{"compound": "δ′-Ti2N", "method": "r²SCAN", "density of electronic states at εF [per eV per atom]": 0.41}
{"compound": "AlPdCa", "space_group": "Pbcm, orthorhombic", "method": "r²SCAN", "density of electronic states at εF [per eV per atom]": 0.37}
{"compound": "ZnAu2La3", "space_group": "Cmmm, orthorhombic", "method": "r²SCAN", "density of electronic states at εF [per eV per atom]": 0.70}
{"compound": "AuAs", "space_group": "P42/mmc, tetragonal", "method": "r²SCAN", "density of electronic states at εF [per eV per atom]": 0.17}
{"compound": "LaBaGe", "space_group": "Cmcm, orthorhombic", "method": "r²SCAN", "density of electronic states at εF [per eV per atom]": 0.095}
{"compound": "LaPdPtZn2", "space_group": "Imm2", "method": "r²SCAN", "density of electronic states at εF [per eV per atom]": 0.48}
{"compound": "PdCa4Sr", "space_group": "Immm, orthorhombic", "method": "r²SCAN", "density of electronic states at εF [per eV per atom]": 0.80}
{"compound": "SnAl3Nb12", "space_group": "Pmmm, orthorhombic", "method": "r²SCAN", "density of electronic states at εF [per eV per atom]": 1.32}
{"compound": "BaAt3", "space_group": "P21/m, monoclinic", "method": "r2SCAN+rVV10", "density of electronic states at εF [per eV per atom]": 0.12}
{"compound": "Cu3PdCa2P4", "space_group": "P-4m2, tetragonal", "method": "r²SCAN", "density of electronic states at εF [per eV per atom]": 0.37}
{"compound": "GaNi12Sb3", "space_group": "P4/mmm, tetragonal", "method": "r²SCAN", "density of electronic states at εF [per eV per atom]": 0.54}
{"compound": "In4PdMg", "space_group": "Cmcm, orthorhombic", "method": "r²SCAN", "density of electronic states at εF [per eV per atom]": 0.25}
{"compound": "InAu2La8", "space_group": "C2/m, monoclinic", "method": "r²SCAN", "density of electronic states at εF [per eV per atom]": 1.06}
{"compound": "MoNi6Al", "space_group": "P4/mmm", "method": "r²SCAN", "density of electronic states at εF [per eV per atom]": 0.81}
{"compound": "In3CuMg12", "space_group": "P4/mmm, tetragonal", "method": "r²SCAN", "density of electronic states at εF [per eV per atom]": 0.36}
{"compound": "RhCoLa2", "space_group": "Amm2, orthorhombic", "method": "r²SCAN", "density of electronic states at εF [per eV per atom]": 0.56}
{"compound": "MnPt12In3", "space_group": "P4/mmm", "method": "r²SCAN", "density of electronic states at εF [per eV per atom]": 0.86}
{"compound": "Au2SrSb", "space_group": "Cmcm, orthorhombic", "method": "r²SCAN", "density of electronic states at εF [per eV per atom]": 0.45}
{"compound": "LiTl", "space_group": "Cmce", "method": "r²SCAN", "density of electronic states at εF [per eV per atom]": 0.33}
{"compound": "V4Cr2Mn3", "space_group": "P-3m1", "method": "r²SCAN", "density of electronic states at εF [per eV per atom]": 0.42}
{"compound": "In3SrBa5", "space_group": "P63/mcm, hexagonal", "method": "r²SCAN", "density of electronic states at εF [per eV per atom]": 1.12}
{"compound": "Hf7P4", "space_group": "C2/m, monoclinic", "method": "r²SCAN", "density of electronic states at εF [per eV per atom]": 0.43}
{"compound": "AuCuSc2", "space_group": "Fm-3m, cubic", "method": "r²SCAN", "density of electronic states at εF [per eV per atom]": 0.58}
{"compound": "YLa2Se3", "space_group": "P-3m1, trigonal", "method": "r2SCAN+rVV10", "density of electronic states at εF [per eV per atom]": 0.57}